DFT results

IrSi (iridium monosilicide) (Pnma, #62), V_Ir–P complex, P adjacent to 5 Ir, after one Si hops from its regular site into the Ir vacancy by r²SCAN+rVV10 on rescaled r²SCAN geometries (remark: not checked against measurements; the lowest interstitial has a host atom off its site, which may take a high barrier to reach; in the undisturbed crystal it would dissolve less, bind to vacancies more strongly and perhaps move faster) → ZPE-uncorrected E_bind(P_i–vacancy) with attraction taken as positive 1.94 eV, E_b(P–vacancy) for interstitial P (positive = bound, incl. r²SCAN ZPE) 1.94 eV